Q: What does RPBE give for the (44-83) twin in WC-type TaN (remark: not checked against measurements; a lower structure may exist; may not be converged; the cut leaves faces that lie above the crystal's plain ones)?
A: The separation energy is 3.49 J m⁻².